MnAu [P4/mmm] / r²SCAN / size of the Au NMR quadrupolar coupling C_Q 75.3 MHz / frequency of the uppermost Au NQR line 37.7 MHz